Computed values

## Ca$_{2}$ZnSi$_{2}$O$_{7}$ (P$\bar{4}$2$_{1}$m, tetragonal)
DFT (r2SCAN) results
electronic permittivity by r2SCAN: 2.88

## two-layer pseudowollastonite (monocalcium silicate)
DFT (r2SCAN) results
electronic permittivity by r2SCAN: 2.72